Ga_As defect close to the pseudomorphic Al0.25Ga0.75As-on-GaAs(001) interface, 0.9 Å deep in GaAs, measured from interface 1, 4-fold coordinated by Ga by HSE06 (remark: one site in one model; not converged with the cell's size; this method missed its lab check; includes rebonding) => vertical level above valence band of GaAs (charge +1 to 0) 0.22 eV, relaxation energy after the vertical transition (charge +1 to 0) 0.19 eV, mass-weighted displacement ΔQ between the charge states (+1/0) 5.0 amu^½ Å